DFT results

Task: estimate the r2SCAN ΔSCF on r2SCAN+rVV10 geometries result for a surface Al atom (bonded to 3 O, and to I of the adsorbate; 0.4 Å above the adsorbate-free surface's top heavy atom; one of 3 alike) beside reacted TiI4 (split into I3Ti (on Al and O) and I (on Al)) on bare α-Al2O3(0001) (coverage 0.73 per nm²) (remark: its lab check passed, but had no case like this; other products may be lower).
Answer: core-level Al 2p3/2 binding-energy shift (relative to the substrate's own line) 0.29 eV, initial-state part of the Al 2p3/2 shift (relative to the substrate's own line) 0.37 eV and final-state (screening) part of the Al 2p3/2 shift (relative to the substrate's own line) -0.08 eV

Q: What does PBEsol ΔSCF on r2SCAN+rVV10 geometries give for a surface Al atom (bonded to 3 N, and to Cl of the adsorbate; 1.8 Å below the adsorbate-free surface's top heavy atom) beside reacted SiCl4 (split into Cl3Si (on F) and Cl (on Al)) on AlN(0001), with three F for every four top Al atoms (coverage 1.00 per nm²) (remark: its lab check passed, but had no case like this; the slab has an unscreened polarization field; the slab's own field lowers the top's lines by roughly 0.55 eV against the substrate's; other products may be lower)?
A: The core-level Al 2p3/2 binding-energy shift (relative to the substrate's own line) is 0.55 eV.

Q: What does RPBE ΔSCF on r2SCAN+rVV10 geometries give for a surface Al atom (bonded to 6 Ru and 4 Al, and to C of the adsorbate; level with the adsorbate-free surface's top heavy atom) beside reacted ZnMe2 (split into CH3Zn (on Ru) and CH3 (on Al and Ru)) on clean RuAl(110) surface (at a coverage of 1.00/nm²) (remark: its lab check passed, but had no case like this; other products may be lower)?
A: The core-level Al 2p3/2 binding-energy shift (relative to the substrate's own line) is 0.66 eV.

Task: estimate the PBEsol ΔSCF on r2SCAN+rVV10 geometries result for an Al atom (in C4H10Al; bonded to 2 C, and to 3 Co of the surface) of reacted AlEt3 (split into C4H10Al (on Co) and C2H5 (on Co)) on clean (0001) surface of cobalt (at a coverage of 1.19/nm²) (remark: not checked against measurements; other products may be lower).
Answer: core-level Al 2p3/2 binding-energy shift (relative to Al bonded to 3 C in gaseous AlEt3, after adding the adsorbate-free surface's work function) -1.58 eV

Task: estimate the PBEsol ΔSCF on r2SCAN+rVV10 geometries result for a surface Al atom (bonded to 6 Ni and 2 Al, and to O of the adsorbate; 0.2 Å above the adsorbate-free surface's top heavy atom) beside intact adsorbed Si(OEt)4 on clean NiAl(110) surface (at a coverage of 1.08/nm²) (remark: its lab check passed, but had no case like this; partly dissociated, with a bond stretched by over 18%).
Answer: core-level Al 2p3/2 binding-energy shift (relative to the substrate's own line) 0.44 eV